First-principles data

hexagonal Co(0001)/AlF3(10-11) / r2SCAN+rVV10 / shortest nearest-neighbour distance across the interface 2.01 Å / interfacial dipole energy -2.19 eV
BiOCl(001)/CdCN2(01-12) / r2SCAN+rVV10 / interfacial work of separation 0.284 J/m² / shortest nearest-neighbour distance across the interface 3.08 Å / interfacial dipole energy -0.208 eV
LiI(100)/KMnF3(100) heterojunction / r2SCAN+rVV10 with HSE06 band edges / VBO (LiI relative to KMnF3) 0.933 eV / CBO (LiI relative to KMnF3) 0.821 eV
WC(11-20)/ZnO(11-20) / r2SCAN+rVV10 / shortest nearest-neighbour distance across the interface 1.99 Å / interfacial dipole energy -0.505 eV
AuOs on amorphous Al2O3 / r2SCAN meta-GGA (remark: a learned potential made the glass) / work function of the separated electrode 4.89 eV / unrelaxed work of separation 0.497 J/m²
BeTe(110)/AlInN2(100) [wurtzite (11-20)] / r2SCAN+rVV10 / interfacial work of separation 1.38 J/m² / shortest nearest-neighbour distance across the interface 1.53 Å / interfacial dipole energy 0.632 eV
Fm-3m NaCl(100) on F-43m GaSb(100) / r2SCAN+rVV10 / interfacial work of separation 0.218 J/m² / shortest nearest-neighbour distance across the interface 2.65 Å / interfacial dipole energy -0.562 eV
L12 Zr3Al, partner: Zn(0001) / r2SCAN+rVV10 / DFT (r2SCAN+rVV10) work of adhesion to the zinc (0001) surface 2.85 J/m² / W_ad/W_coh with Zn(0001) (r²SCAN+rVV10) 2.40
ZnTe(110)/SrO(100) heterojunction / r2SCAN+rVV10 with HSE06 band edges / VBO (ZnTe relative to SrO) 1.09 eV / CBO (ZnTe relative to SrO) -1.65 eV
BaCdAsF (P4/nmm) / r2SCAN+rVV10 / G 29 GPa / Young's modulus (Y) 74 GPa
MoSi2(001)/Ta2C(0001) / r2SCAN+rVV10 / interfacial work of separation 4.93 J/m² / shortest nearest-neighbour distance across the interface 2.41 Å / Φ(MoSi2) − Φ(Ta2C) -0.455 eV
F-43m AlSb(110) on R3m GeTe(11-20) / r2SCAN+rVV10 / interfacial work of separation 0.982 J/m² / shortest nearest-neighbour distance across the interface 2.67 Å / interfacial dipole energy -0.0631 eV
Cmcm BaPdS2(110) on I-42d CuInS2(101) / r2SCAN+rVV10 with HSE06 band edges / VBO (BaPdS2 relative to CuInS2) -0.273 eV / CBO (BaPdS2 relative to CuInS2) -0.259 eV
GaAs0.875Sb0.125/In0.5Ga0.5P on GaAs(001) / HSE06 + SOC / CBO (In0.5Ga0.5P relative to GaAs0.875Sb0.125) 0.211 eV / VBO (GaAs0.875Sb0.125 relative to In0.5Ga0.5P) 0.672 eV / calculated E_g(GaAs0.875Sb0.125) 1.06 eV / calculated E_g(In0.5Ga0.5P) 1.94 eV
Fe(110)/CaMgC2O6(10-11) / r2SCAN+rVV10 / shortest nearest-neighbour distance across the interface 2.15 Å / interfacial dipole energy 2.44 eV
Ir(001) on ZrO2(110) (polar orthorhombic hafnia type) / r2SCAN+rVV10 with HSE06 band edges / electron injection barrier 2.62 eV
TeO2 on PtO2 / r2SCAN+rVV10 / adhesion energy 17.2 meV/Å² / van der Waals gap 2.69 Å / interface dipole potential step -0.144 eV
Fd-3m Si(111) on Pn-3m SiC2N4(110), fit 2 / r2SCAN+rVV10 / interfacial work of separation 0.816 J/m² / shortest nearest-neighbour distance across the interface 1.76 Å / interfacial dipole energy -1.01 eV
Zn8TeSe2S5 (P1) / r2SCAN meta-GGA / net spin moment 0.0 μB/atom
Ir(001) on SrMoO4(112) (scheelite structure) / r2SCAN+rVV10 / interlayer distance at the interface 1.50 Å
Pm-3m LaAlO3(110) on Fm-3m PbSe(110) / r2SCAN+rVV10 with HSE06 band edges / VBO (LaAlO3 relative to PbSe) -2.56 eV / CBO (LaAlO3 relative to PbSe) 1.99 eV
Co2Si(001)/AgAlTe2(110) / r2SCAN+rVV10 / shortest nearest-neighbour distance across the interface 2.27 Å / interfacial dipole energy 0.327 eV
monolayer MoSe2 on VN(100) / r2SCAN+rVV10 / unrelaxed work of separation W_sep 0.650 J/m² / equilibrium interlayer distance d_eq 2.91 Å / work function Φ of the contact 3.79 eV / vacuum level (VL) shift due to the added sheet 0.392 eV
R-3m KErS2(10-14) on C2/c Ta2O5(100) / r2SCAN+rVV10 with HSE06 band edges (remark: 4f levels left out) / VBO (KErS2 relative to Ta2O5) 2.59 eV / CBO (KErS2 relative to Ta2O5) 1.10 eV
BiOI(001)/BaTe3(100), fit 2 / r2SCAN+rVV10 / interfacial work of separation 0.189 J/m² / shortest nearest-neighbour distance across the interface 3.60 Å / interfacial dipole energy -0.125 eV
Pd(001) on BaO-ended cubic perovskite-type BaZrO3(001) / r2SCAN+rVV10 with HSE06 band edges / electron injection barrier 2.28 eV
monoclinic Y2O2(O2) (No. 14) / r2SCAN meta-GGA / density 5.17 g cm⁻³ / signed distance to the hull of all other phases (positive above) 21 meV/atom / cohesion energy 6.48 eV atom⁻¹
Ti4Ta9V5Ge6C12 (P3m1) / r2SCAN meta-GGA / strain ε of the best symmetry-retaining coincidence lattice with 4H-SiC(0001) 1.2 % / strain ε of the best simple, symmetry-retaining epitaxial fit to 4H-SiC(0001) 1.2 % / ε_misfit on 4H-SiC(0001) (best simple lattice match) 1.2 %
1L-PtSeTe/1L-PtSSe / r2SCAN+rVV10 with HSE06 band edges (remark: this method failed a lab check: barrier for holes) / VBO (PtSSe relative to PtSeTe) -1.06 eV
Au(111)/BiI3(0001) / r2SCAN+rVV10 (remark: this method failed a lab check: work of separation) / interfacial work of separation 0.433 J/m²
ZnTe(111)A/Bi2GeTe4(0001) heterojunction, fit 2 / r2SCAN+rVV10 with HSE06 band edges / VBO (ZnTe relative to Bi2GeTe4) 0.653 eV / CBO (ZnTe relative to Bi2GeTe4) 2.34 eV
t-ZrO2(101) with a Cu2SnTe3(101) overlayer / r2SCAN+rVV10 with HSE06 band edges (remark: this method failed a lab check: a barrier's change between two metals on one substrate) / electron injection barrier 1.57 eV / hole injection barrier 4.12 eV